Formula  Space group  Method  Remark  ΔEf [eV per atom]
V2TiTa2C5  R3m  rMS-RPBEl  -  -0.61
La2PdMgSb2O2  P-4m2  r²SCAN  -  -2.07
TaSSe  R3m  rev-vdW-DF2  -  -1.00
ZrPd2Ga  P6_3/mmc  GGA-PBEsol  -  -0.78
SiGe3  P-4m2  GGA-PBEsol  -  0.01
MoSn2O6  P42/mnm  GGA-PBEsol  doubtful  -1.77
Sn2TaSe4Te2  P3m1  r2SCAN+rVV10  -  -0.23
Ca3Ag2In  P4/mmm  LDA  -  -0.41
CdSn2O2I2  C2/m  rev-vdW-DF2  -  -1.16
In3GaTe2Se2  R3m  PET-OMat-S+D3(BJ) (machine-learned potential)  -  -0.36
C6H18Si2Se  C2/c  r2SCAN+D3(BJ)  -  -0.28
Y4AlSiNO8  P2_1/c  GGA-PBEsol  -  -3.24